First-principles data

formula; symmetry; system; method; remark; result
HZO; Pc; Si–N complex (SiHf–NO), ordered alloy, lowest-energy configuration for each charge state; DD-r²SCAN; not checked against measurements; "relaxation volume (charge -1, Fermi level at the valence band top) 8.2 Å³; relaxation volume (charge -1, Fermi level at the conduction band bottom) 6.0 Å³; slope of the formation energy with tensile biaxial strain in the (001) plane (charge -1, Fermi level at the valence band top) -143 meV/%; slope of the formation energy with tensile strain under uniaxial stress along [100] (charge -1, Fermi level at the valence band top) -35 meV/%"
baddeleyite-type hafnia; -; H–W complex (H_i–W_Hf), global-minimum configuration found for each charge state; r2SCAN meta-GGA; not checked against measurements; "relaxation volume (charge +1, Fermi level at the valence band top) -1.6 Å³; relaxation volume (charge +1, Fermi level at the conduction band bottom) -0.8 Å³"
α-aluminum oxide; -; oxygen divacancy (VO–VO), global-minimum configuration found for each charge state; HSE06 hybrid DFT; not checked against measurements; "relaxation volume (charge +2, Fermi level at the valence band top) 3.2 Å³; relaxation volume (charge +2, Fermi level at the conduction band bottom) 19.6 Å³; slope of the formation energy with tensile biaxial strain in the (001) plane (charge +2, Fermi level at the valence band top) 90 meV/%; slope of the formation energy with tensile strain under uniaxial stress along [100] (charge +2, Fermi level at the valence band top, minimum over orientations) 5 meV/%; slope of the formation energy with tensile strain under uniaxial stress along [100] (charge +2, Fermi level at the valence band top, maximum over orientations) 58 meV/%"
Zr3Al; Pm-3m; interstitial Al (Al_i); r2SCAN meta-GGA; "a host atom left its site as it relaxed; another form has nearly the same energy"; "relaxation volume (216-site supercell) 25.6 Å³; distance from the defect atom to the nearest Al atom 2.40 Å; Bader charge of the Al defect atom -0.89 e"
4H-silicon carbide; -; Co interstitial (Co_i), in the most stable geometry along its diffusion pathway; r2SCAN meta-GGA; not checked against measurements; relaxation volume (charge 0) 8.8 Å³
rock-salt TiC; Fm-3m; interstitial F, in the lowest form on its migration path; r2SCAN meta-GGA; "a rival form or path lies close; not checked against measurements"; relaxation volume 10.1 Å³
fluorite-type CoSi2; Fm-3m; Ti on Co's site next to a vacancy of Co, in the lowest form on its migration path; DFT (PBEsol); not checked against measurements; relaxation volume 3.8 Å³
CaF2-type nickel disilicide; -; Re on the Ni site (ReNi); DFT (PBEsol); not checked against measurements; "relaxation volume 4.8 Å³; slope of the formation energy with tensile biaxial strain in the (001) plane -28 meV/%; slope of the formation energy with tensile strain under uniaxial stress along [100] -8 meV/%"
zirconium orthosilicate; I41/amd; zirconium–oxygen divacancy (VZr–VO), global-minimum configuration found for each charge state; HSE06 hybrid DFT; not checked against measurements; "relaxation volume (charge 0) 6.4 Å³; slope of the formation energy with tensile biaxial strain in the (001) plane (charge 0) -46 meV/%; slope of the formation energy with tensile strain under uniaxial stress along [100] (charge 0, minimum over orientations) -131 meV/%; slope of the formation energy with tensile strain under uniaxial stress along [100] (charge 0, maximum over orientations) 88 meV/%"
lithium aluminide; Fd-3m; Li vacancy (VLi); r2SCAN meta-GGA; -; relaxation volume (108-site supercell) -5.4 Å³
MoSi2; I4/mmm; Ge on Si's site; r2SCAN meta-GGA; -; "relaxation volume (225-site supercell) 2.5 Å³; distance from the defect atom to the nearest Si atom 2.61 Å; Bader charge of the Ge defect atom -0.20 e"
beta-gallium(III) oxide; -; H–Li complex (H_i–Li_Ga), global-minimum configuration found for each charge state; r2SCAN meta-GGA; not checked against measurements; relaxation volume (charge 0) 2.5 Å³
nickel monoaluminide; Pm-3m; Sn on the Ni site (SnNi); r2SCAN meta-GGA; -; "relaxation volume (216-site supercell) 15.3 Å³; distance from the defect atom to the nearest Al atom 2.68 Å; Bader charge of the Sn defect atom -1.24 e"
diamond cubic Si; Fd-3m; interstitial Co, in the lowest form on its migration path; HSE06 hybrid DFT; "a rival form or path lies close; the same calculation in r2SCAN missed its lab check"; relaxation volume (charge 0) 0.3 Å³
platinum silicide; Pnma; P on the Si site (PSi); DFT (PBEsol); the crystal distorts easily, so it may depend on the cell; "relaxation volume (192-site supercell) 1.0 Å³; distance from the defect atom to the nearest Pt atom 2.40 Å; Bader charge of the P defect atom 0.13 e"
zinc-blende SiGe; F-43m; Ru on Si's site, an ordered alloy, in its lowest form at each charge; r2SCAN meta-GGA; "the same atoms are lower as another defect; not checked against measurements"; "relaxation volume (charge -1, Fermi level at the valence band top) -0.1 Å³; relaxation volume (charge -1, Fermi level at the conduction band bottom) 2.7 Å³; slope of the formation energy with tensile biaxial strain in the (001) plane (charge -1, Fermi level at the valence band top, minimum over orientations) -35 meV/%; slope of the formation energy with tensile biaxial strain in the (001) plane (charge -1, Fermi level at the valence band top, maximum over orientations) 19 meV/%; slope of the formation energy with tensile strain under uniaxial stress along [110] (charge -1, Fermi level at the valence band top, minimum over orientations) -54 meV/%; slope of the formation energy with tensile strain under uniaxial stress along [110] (charge -1, Fermi level at the valence band top, maximum over orientations) 21 meV/%"
aluminum nitride; -; Tc on the Al site (TcAl), global-minimum configuration found for each charge state; HSE06 hybrid DFT; not checked against measurements; "relaxation volume (charge +1, Fermi level at the valence band top) 3.8 Å³; relaxation volume (charge +1, Fermi level at the conduction band bottom) 10.8 Å³; slope of the formation energy with tensile biaxial strain in the (001) plane (charge +1, Fermi level at the valence band top) -45 meV/%; slope of the formation energy with tensile strain under uniaxial stress along [100] (charge +1, Fermi level at the valence band top, minimum over orientations) -21 meV/%; slope of the formation energy with tensile strain under uniaxial stress along [100] (charge +1, Fermi level at the valence band top, maximum over orientations) -6 meV/%"
hexagonal lanthana; -; O–H complex (O_i–H_i), global-minimum configuration found for each charge state; r2SCAN meta-GGA; not checked against measurements; "relaxation volume (charge +1, Fermi level at the valence band top) 20.5 Å³; relaxation volume (charge +1, Fermi level at the conduction band bottom) 20.8 Å³; slope of the formation energy with tensile biaxial strain in the (001) plane (charge +1, Fermi level at the valence band top) -137 meV/%; slope of the formation energy with tensile strain under uniaxial stress along [100] (charge +1, Fermi level at the valence band top, minimum over orientations) -44 meV/%; slope of the formation energy with tensile strain under uniaxial stress along [100] (charge +1, Fermi level at the valence band top, maximum over orientations) 8 meV/%"
alpha-quartz SiO2; P3221; Sb on Si's site, in its lowest form at each charge; HSE06 hybrid DFT; not checked against measurements; "relaxation volume (charge +1, Fermi level at the valence band top) 1.5 Å³; relaxation volume (charge +1, Fermi level at the conduction band bottom) 18.3 Å³; slope of the formation energy with tensile biaxial strain in the (001) plane (charge +1, Fermi level at the valence band top) 2 meV/%; slope of the formation energy with tensile strain under uniaxial stress along [100] (charge +1, Fermi level at the valence band top, minimum over orientations) -8 meV/%; slope of the formation energy with tensile strain under uniaxial stress along [100] (charge +1, Fermi level at the valence band top, maximum over orientations) 19 meV/%"
cassiterite (stannic oxide); -; Cl interstitial (Cl_i), in the most stable geometry along its diffusion pathway; r2SCAN meta-GGA; "a rival form or path lies close; not checked against measurements"; "relaxation volume (charge +1, Fermi level at the valence band top) 17.1 Å³; relaxation volume (charge +1, Fermi level at the conduction band bottom) 25.7 Å³"
gallium(III) nitride; -; Zn interstitial (Zn_i), in the most stable geometry along its diffusion pathway; DFT (PBEsol); "a rival form or path lies close; not checked against measurements"; "relaxation volume (charge +2, Fermi level at the valence band top) 13.3 Å³; relaxation volume (charge +2, Fermi level at the conduction band bottom) 24.5 Å³"
bixbyite yttria; -; H–N complex (H_i–N_O), global-minimum configuration found for each charge state; HSE06 hybrid DFT; not checked against measurements; "relaxation volume (charge 0) 3.6 Å³; slope of the formation energy with tensile biaxial strain in the (001) plane (charge 0, minimum over orientations) -50 meV/%; slope of the formation energy with tensile biaxial strain in the (001) plane (charge 0, maximum over orientations) -11 meV/%; slope of the formation energy with tensile strain under uniaxial stress along [110] (charge 0, minimum over orientations) -41 meV/%; slope of the formation energy with tensile strain under uniaxial stress along [110] (charge 0, maximum over orientations) 7 meV/%"
germanium; Fd-3m; Ge vacancy at the Lomer dislocation, Burgers vector 1/2⟨110⟩, line along ⟨110⟩, glide plane (001), core structure: 5/7 ring, one defect per 16.1 Å of line; r2SCAN meta-GGA; the crystal between the cell's cores is strongly sheared; relaxation volume (in the bulk, charge 0) -21.6 Å³
C; Fd-3m; Be on C's site, in its lowest form at each charge; HSE06 hybrid DFT; -; "relaxation volume (charge -1, Fermi level at the valence band top) 4.1 Å³; relaxation volume (charge -1, Fermi level at the conduction band bottom) 3.2 Å³; slope of the formation energy with tensile biaxial strain in the (001) plane (charge -1, Fermi level at the valence band top) -212 meV/%; slope of the formation energy with tensile strain under uniaxial stress along [110] (charge -1, Fermi level at the valence band top, minimum over orientations) -131 meV/%; slope of the formation energy with tensile strain under uniaxial stress along [110] (charge -1, Fermi level at the valence band top, maximum over orientations) -78 meV/%"
PtAl; P213; Pt vacancy; r2SCAN meta-GGA; -; "relaxation volume (216-site supercell) -4.3 Å³; distance from the vacant site to the nearest Al atom 2.52 Å"
Ni; Fm-3m; Mn on Ni's site; RPBE; this method missed its lab check; "relaxation volume 2.2 Å³; slope of the formation energy with tensile biaxial strain in the (111) plane -34 meV/%; slope of the formation energy with tensile strain under uniaxial stress along [100] -7 meV/%"
hafnon (hafnium orthosilicate); -; Mg interstitial (Mg_i), in the most stable geometry along its diffusion pathway; DFT (PBEsol); not checked against measurements; "relaxation volume (charge +2, Fermi level at the valence band top) 8.4 Å³; relaxation volume (charge +2, Fermi level at the conduction band bottom) 15.7 Å³"
InGaZnO4; P2/m; Ga on Zn's site next to Zn on Ga's site, with its cations ordered, in its lowest form at each charge; HSEsol; not checked against measurements; "relaxation volume (charge 0) 0.4 Å³; slope of the formation energy with tensile biaxial strain in the (001) plane (charge 0) 9 meV/%; slope of the formation energy with tensile strain under uniaxial stress along [100] (charge 0) 16 meV/%"
bixbyite In2O3; Ia-3; La on In's site next to a vacancy of In, in the lowest form on its migration path; r2SCAN meta-GGA; "a rival form or path lies close; not checked against measurements"; "relaxation volume (charge -3, Fermi level at the valence band top) 19.7 Å³; relaxation volume (charge -3, Fermi level at the conduction band bottom) 3.5 Å³"
wurtzite ZnO; P63mc; Ti on Zn's site, in its lowest form at each charge; DD-r²SCAN; not checked against measurements; "relaxation volume (charge +2, Fermi level at the valence band top) 7.5 Å³; relaxation volume (charge +2, Fermi level at the conduction band bottom) 12.4 Å³; slope of the formation energy with tensile biaxial strain in the (001) plane (charge +2, Fermi level at the valence band top) -113 meV/%; slope of the formation energy with tensile strain under uniaxial stress along [100] (charge +2, Fermi level at the valence band top) -31 meV/%"
platinum; -; substitutional Mo (MoPt); RPBE; the same calculation in PBEsol missed its lab check; "relaxation volume -0.6 Å³; slope of the formation energy with tensile biaxial strain in the (111) plane 7 meV/%; slope of the formation energy with tensile strain under uniaxial stress along [100] 2 meV/%"
elemental silver; Fm-3m; substitutional Cr (CrAg); r2SCAN meta-GGA; -; "relaxation volume (216-site supercell) -0.6 Å³; distance from the defect atom to the nearest Ag atom 2.89 Å; Bader charge of the Cr defect atom 0.75 e; local magnetic moment of the Cr defect atom along the cell's 4.04 μB"